Ag₂Cu (P4/mmm, no. 123) was studied in PBEsol, where its ρ(300 K) equals 2.3 uOhm cm.
β-NbNO was studied in PBEsol (remark: without LO-TO splitting), where its highest Γ-point phonon frequency equals 794 cm-1.